Task: estimate the transition-state theory on rev-vdW-DF2//r²SCAN+rVV10 result for the etch step (*O)2Si(OH)2 + HF(g) + H2O(g) → (*O)SiF(OH)2 + *OH + H2O(g) (HF breaking the Si-O back bond, with H2O as the proton's relay) on amorphous SiO2 surface with 4.1 OH nm⁻² (at a site where one Si atom starts bonded to O at 1.60, O at 1.63, O at 1.64, O at 1.64 Å, 1.45 nm² cell) (remark: r2SCAN+rVV10 missed its lab check on barriers; one patch of a glass that a learned potential made; one site of one small amorphous model; the surface is metastable, as it has a lower form).
Answer: base-10 logarithm of the forward rate constant in s⁻¹ at 25 °C, with the adsorbed state as the initial state -5.2, base-10 logarithm of the forward rate constant in s⁻¹ at 250 °C, with the adsorbed state as the initial state 1.9 and base-10 logarithm of the forward rate constant in s⁻¹ at 600 °C, with the adsorbed state as the initial state 5.7

Q: What does transition-state theory on r²SCAN+rVV10 give for the reaction SiCl3* → SiCl2* + Cl* (further dissociation; following Si2Cl6 → SiCl3* + SiCl3*; the grafted Si is bonded to one Si of the surface; SiCl3 = trichlorosilyl) on Si(100)-p(2×2) with tilted dimers and no adsorbates (1.18 nm² cell) (remark: not checked against measurements; the path was followed in a higher electronic state)?
A: The log₁₀ of the first-order rate constant for barrier crossing at 100 °C, in s⁻¹ is 2.4, the log₁₀ of the first-order rate constant for barrier crossing at 200 °C, in s⁻¹ is 4.7, the log₁₀ of the first-order rate constant for barrier crossing at 300 °C, in s⁻¹ is 6.2 and the log₁₀ of the first-order rate constant for barrier crossing at 400 °C, in s⁻¹ is 7.3.

Q: What does transition-state theory on r²SCAN+rVV10 give for the reaction O-H* + GaCl3 → O-GaCl2* + HCl (first ligand exchange) on hydroxylated monoclinic HfO2(-111), with 2.3 terminal OH and 2.3 bridging OH per nm² (1.31 nm² cell) (remark: this method missed its lab check on barriers; a higher saddle may lie on the way; the products lie above the transition state)?
A: The log_10 k(100 °C) for barrier crossing by the adsorbed reactant (k in s⁻¹) is -4.9, the log_10 k(200 °C) for barrier crossing by the adsorbed reactant (k in s⁻¹) is -1.2, the log_10 k(300 °C) for barrier crossing by the adsorbed reactant (k in s⁻¹) is 1.1 and the log_10 k(400 °C) for barrier crossing by the adsorbed reactant (k in s⁻¹) is 2.8.

Task: estimate the transition-state theory on rev-vdW-DF2//r²SCAN+rVV10 result for the reaction GaEt3 → GaEt2* + Et* (dissociative adsorption) on bare TiN(100) (1.16 nm² cell) (remark: r2SCAN+rVV10 missed its lab check on barriers; a structure isn't fully relaxed).
Answer: base-10 logarithm of the rate constant (s⁻¹) at 100 °C, with the adsorbed state as the initial state 2.8, base-10 logarithm of the rate constant (s⁻¹) at 200 °C, with the adsorbed state as the initial state 4.9, base-10 logarithm of the rate constant (s⁻¹) at 300 °C, with the adsorbed state as the initial state 6.3 and base-10 logarithm of the rate constant (s⁻¹) at 400 °C, with the adsorbed state as the initial state 7.3

Task: estimate the transition-state theory on HSE06-D3(BJ)//r²SCAN+rVV10 result for the etch step (*N)Si(OH)3 + H2O(g) + H2O(g) → *NH + H2O(g) + Si(OH)4(g) (H2O breaking the last Si-N back bond, with a second H2O as the proton's relay; once the site has reacted with 2 H2O) on amorphous Si3N4 with NH2 and NH surface densities of 4.3 and 4.3 nm⁻² (at the Si that starts bonded to O at 1.62, O at 1.64, O at 1.64 and N at 1.75 Å, whose 1.75 Å bond breaks, 1.16 nm² cell) (remark: r2SCAN+rVV10 missed its lab check on barriers; a higher saddle may lie on the way; a lower path may exist; its edge-sharing tetrahedra may be unusually reactive; one patch of a glass that a learned potential made; one site of one small amorphous model; the surface is metastable, as it has a lower form).
Answer: log10 of the forward rate constant (s⁻¹) at 25 °C, starting from the adsorbed reactant -28.5, log10 of the forward rate constant (s⁻¹) at 250 °C, starting from the adsorbed reactant -11.6 and log10 of the forward rate constant (s⁻¹) at 600 °C, starting from the adsorbed reactant -2.7

Q: What does transition-state theory on RPBE//r²SCAN+rVV10 give for the reaction O-H* + O-ZnCl* → (O)2Zn* + HCl (later ligand exchange; following O-H* + ZnCl2 → O-ZnCl* + HCl; the grafted Zn is bonded to one O and one OH of the surface) on hydroxylated wurtzite ZnO(0001), with 5.6 bridging OH per nm² (1.08 nm² cell) (remark: r2SCAN+rVV10 missed its lab check on barriers; the polar slab has an unscreened field; the saddle may be that of another motion)?
A: The base-10 logarithm of the rate constant in s⁻¹ for crossing the activation barrier at 100 °C is -15.3, the base-10 logarithm of the rate constant in s⁻¹ for crossing the activation barrier at 200 °C is -9.1, the base-10 logarithm of the rate constant in s⁻¹ for crossing the activation barrier at 300 °C is -5.1 and the base-10 logarithm of the rate constant in s⁻¹ for crossing the activation barrier at 400 °C is -2.2.

Task: estimate the transition-state theory on r²SCAN+rVV10 result for the reaction AsH2C(CH3)3(g) + CH3* → AsHC(CH3)3* + CH4(g) (exchange with a surface group; the molecule's H atom bonds to the surface group's C atom, and the rest of the molecule stays on the surface) at a surface In atom on otherwise clean InP(111)A-2×2 (a neighbouring P bears H, 1.80 nm² cell) (remark: not checked against measurements).
Answer: base-10 logarithm of the rate constant (s⁻¹) at 400 °C, with the adsorbed state as the initial state 5.9, base-10 logarithm of the rate constant (s⁻¹) at 550 °C, with the adsorbed state as the initial state 7.1 and base-10 logarithm of the rate constant (s⁻¹) at 700 °C, with the adsorbed state as the initial state 7.9

Q: What does transition-state theory on rev-vdW-DF2//r²SCAN+rVV10 give for the etch step (*GeH)(*Si)2Si(OH) + H2O(g) + H2O(g) → (*GeH)(*Si)Si(OH)2 + *SiH + H2O(g) (H2O breaking the Si-Si back bond, with a second H2O as the proton's relay) on (100) surface of Si0.5Ge0.5 in the 2×1 reconstruction with one H at each end of every dimer (at the Si that starts bonded to O at 1.66, Si at 2.35, Si at 2.36 and Ge at 2.47 Å, whose 2.36 Å bond breaks, 1.22 nm² cell) (remark: r2SCAN+rVV10 missed its lab check on barriers; one random arrangement of the alloy)?
A: The log10 of the forward rate constant (s⁻¹) at 25 °C, starting from the adsorbed reactant is -11.8, the log10 of the forward rate constant (s⁻¹) at 250 °C, starting from the adsorbed reactant is -2.1 and the log10 of the forward rate constant (s⁻¹) at 600 °C, starting from the adsorbed reactant is 3.0.

Q: What does transition-state theory on rev-vdW-DF2//r²SCAN+rVV10 give for the reaction O-H* + (O)2Ta(NMe2)3* → (O)3Ta(NMe2)2* + HNMe2 (later ligand exchange; following O-H* + Ta(NMe2)5 → O-Ta(NMe2)4* + HNMe2 and then O-H* + O-Ta(NMe2)4* → (O)2Ta(NMe2)3* + HNMe2; the grafted Ta is bonded to two O and one OH of the surface) on hydroxylated α-Al2O3(0001) surface bearing 15.3 bridging OH per nm² (1.37 nm² cell) (remark: r2SCAN+rVV10 missed its lab check on barriers; the products lie above the transition state)?
A: The base-10 logarithm of the rate constant in s⁻¹ for crossing the activation barrier at 100 °C is 8.7, the base-10 logarithm of the rate constant in s⁻¹ for crossing the activation barrier at 200 °C is 9.5, the base-10 logarithm of the rate constant in s⁻¹ for crossing the activation barrier at 300 °C is 10.0 and the base-10 logarithm of the rate constant in s⁻¹ for crossing the activation barrier at 400 °C is 10.4.

Task: estimate the transition-state theory on HSE06-D3(BJ)//r²SCAN+rVV10 result for the reaction Si-H* + InMe3 → Si-InMe2* + CH4 (ligand exchange on a hydrogen-ended surface) on 4H-SiC(0001) fully terminated by H on the top-layer Si atoms, one per atom (0.98 nm² cell) (remark: not checked against measurements; on the hexagonally stacked one of this polytype's two terraces).
Answer: log_10 k(300 °C) for barrier crossing by the adsorbed reactant (k in s⁻¹) -2.6 and log_10 k(400 °C) for barrier crossing by the adsorbed reactant (k in s⁻¹) -0.4

Q: What does transition-state theory on r²SCAN+rVV10 give for the ligand transfer F* + Hhfac → hfac* + HF, which hands hfac to a top Ga atom (originally bonded to 5 F) on GaF3(01-12) at its fivefold site (2.01 nm² cell) (remark: this method missed its lab check on barriers; a lower path may exist)?
A: The base-10 logarithm of the forward rate constant in s⁻¹ at 150 °C, with the adsorbed state as the initial state is -6.2, the base-10 logarithm of the forward rate constant in s⁻¹ at 250 °C, with the adsorbed state as the initial state is -2.5 and the base-10 logarithm of the forward rate constant in s⁻¹ at 350 °C, with the adsorbed state as the initial state is 0.0.

Task: estimate the transition-state theory on r²SCAN+rVV10 result for the etch step *Ga + *NH2 + HF(g) + H2O(g) → *Ga-F + H2O(g) + NH3(g) (HF turning NH2 into NH3, with H2O as the proton's relay) on GaN(0001) (0.75 ML NH2 + 0.25 ML NH3, occupying all Ga top sites) (1.05 nm² cell) (remark: not checked against measurements; the polar slab has an unscreened field).
Answer: log10 of the rate constant (s⁻¹) from an intermediate at 25 °C -10.5, log10 of the rate constant (s⁻¹) from an intermediate at 250 °C -0.2 and log10 of the rate constant (s⁻¹) from an intermediate at 600 °C 5.3

Q: What does transition-state theory on ωB97M-V//r²SCAN+rVV10 give for the reaction OH* + tBuOH → OtBu* + H2O (surface group's replacement) on hydroxylated bixbyite In2O3(111), with 3.4 bridging OH per nm² (1.78 nm² cell) (remark: not checked against measurements; the barrier may be largely the molecule's release from another site; the product isn't quite the equation's; the products lie above the transition state)?
A: The base-10 logarithm of the rate constant (s⁻¹) at 100 °C, with the adsorbed state as the initial state is 8.8, the base-10 logarithm of the rate constant (s⁻¹) at 200 °C, with the adsorbed state as the initial state is 9.6, the base-10 logarithm of the rate constant (s⁻¹) at 300 °C, with the adsorbed state as the initial state is 10.1 and the base-10 logarithm of the rate constant (s⁻¹) at 400 °C, with the adsorbed state as the initial state is 10.5.

Q: What does transition-state theory on rev-vdW-DF2//r²SCAN+rVV10 give for the reaction O-H* + AlMe3 → O-AlMe2* + CH4 (first ligand exchange) on hydroxylated hexagonal La2O3(0001) surface with 10.0 OH/nm² (1.20 nm² cell) (remark: r2SCAN+rVV10 missed its lab check on barriers)?
A: The base-10 logarithm of the rate constant (s⁻¹) at 100 °C, with the adsorbed state as the initial state is 3.4, the base-10 logarithm of the rate constant (s⁻¹) at 200 °C, with the adsorbed state as the initial state is 5.3, the base-10 logarithm of the rate constant (s⁻¹) at 300 °C, with the adsorbed state as the initial state is 6.5 and the base-10 logarithm of the rate constant (s⁻¹) at 400 °C, with the adsorbed state as the initial state is 7.4.

Q: What does transition-state theory on RPBE//r²SCAN+rVV10 give for the reaction CH3* + H* → CH4(g) (recombinative desorption) at two top atoms that face each other across a trough (Ga-CH3 and As-H) on otherwise clean GaAs(110) (1.35 nm² cell) (remark: r2SCAN+rVV10 missed its lab check on barriers)?
A: The log₁₀ of the first-order rate constant for barrier crossing at 400 °C, in s⁻¹ is 4.0, the log₁₀ of the first-order rate constant for barrier crossing at 550 °C, in s⁻¹ is 5.6 and the log₁₀ of the first-order rate constant for barrier crossing at 700 °C, in s⁻¹ is 6.7.

Q: What does transition-state theory on rev-vdW-DF2//r²SCAN+rVV10 give for the etch step *NbCl3 + *Cl → NbCl4(g) (the Nb is an adatom, and takes Cl from the terrace) on Nb(110) with 3.3×10¹⁴ Cl/cm² on its terrace (1.23 nm² cell) (remark: not checked against measurements; a higher saddle may lie on the way; the products lie above the transition state; the saddle may be that of another motion)?
A: The log10 of the barrier-crossing rate constant in s⁻¹ at 25 °C is 6.3, the log10 of the barrier-crossing rate constant in s⁻¹ at 250 °C is 9.1 and the log10 of the barrier-crossing rate constant in s⁻¹ at 600 °C is 10.6.

Task: estimate the transition-state theory on HSE06-D3(BJ)//r²SCAN+rVV10 result for the ligand transfer F* + AlCl(CH3)2 → Cl* + AlF(CH3)2, which hands Cl to a top Hf atom (originally bonded to 6 F) on HfF4(-111) (1.78 nm² cell) (remark: r2SCAN+rVV10 missed its lab check on barriers; a higher saddle may lie on the way; a lower path may exist; the products lie above the transition state).
Answer: base-10 logarithm of the forward rate constant in s⁻¹ at 150 °C, with the adsorbed state as the initial state 9.8, base-10 logarithm of the forward rate constant in s⁻¹ at 250 °C, with the adsorbed state as the initial state 10.3 and base-10 logarithm of the forward rate constant in s⁻¹ at 350 °C, with the adsorbed state as the initial state 10.6

Q: What does transition-state theory on RPBE//r²SCAN+rVV10 give for the reaction H2O(g) + C2H5* → OH* + C2H6(g) (exchange with a surface group; the molecule's H atom bonds to the surface group's C atom, and the rest of the molecule stays on the surface) at a surface Al atom on otherwise hydrogen-covered AlN(0001) surface (H on three top atoms in four, a neighbouring Al bears H, 1.00 nm² cell) (remark: not checked against measurements; the surface rearranged as it relaxed)?
A: The log_10 k(1100 °C) for barrier crossing by the adsorbed reactant (k in s⁻¹) is 9.9, the log_10 k(1350 °C) for barrier crossing by the adsorbed reactant (k in s⁻¹) is 10.4 and the log_10 k(1600 °C) for barrier crossing by the adsorbed reactant (k in s⁻¹) is 10.8.

Task: estimate the transition-state theory on RPBE//r²SCAN+rVV10 result for the reaction F* + H* → HF(g) (recombinative desorption) at the two atoms of one dimer (Ge-F and Sn-H) on otherwise clean Ge(001)-2×1 (2.56 nm² cell) (remark: r2SCAN+rVV10 missed its lab check on barriers).
Answer: log₁₀ of the first-order rate constant for barrier crossing at 300 °C, in s⁻¹ 0.4, log₁₀ of the first-order rate constant for barrier crossing at 400 °C, in s⁻¹ 2.2 and log₁₀ of the first-order rate constant for barrier crossing at 500 °C, in s⁻¹ 3.7

Q: What does transition-state theory on HSE06-D3(BJ)//r²SCAN+rVV10 with a CCSD(T) cluster correction give for the etch step (*Ge)2(*GeBr)GeBr + H2O(g) + H2O(g) → (*Ge)2(*GeBr)Ge(OH) + HBr(g) + H2O(g) (H2O replacing Br, with a second H2O as the proton's relay) on Ge(100)-(2×1), with one Br on each dimer atom (1.28 nm² cell) (remark: r2SCAN+rVV10 missed its lab check on barriers; the products lie above the transition state; the saddle may be that of another motion)?
A: The log10 of the forward rate constant (s⁻¹) at 25 °C, starting from the adsorbed reactant is -9.4, the log10 of the forward rate constant (s⁻¹) at 250 °C, starting from the adsorbed reactant is -0.7 and the log10 of the forward rate constant (s⁻¹) at 600 °C, starting from the adsorbed reactant is 3.9.

Q: What does transition-state theory on RPBE//r²SCAN+rVV10 give for the reaction C2H5* + H* → C2H6(g) (recombinative desorption) at two bonded surface atoms (In-C2H5 and As-H) on InAs (110) surface, otherwise clean (1.57 nm² cell) (remark: r2SCAN+rVV10 missed its lab check on barriers)?
A: The log₁₀ of the first-order rate constant for barrier crossing at 400 °C, in s⁻¹ is 2.5, the log₁₀ of the first-order rate constant for barrier crossing at 550 °C, in s⁻¹ is 4.4 and the log₁₀ of the first-order rate constant for barrier crossing at 700 °C, in s⁻¹ is 5.7.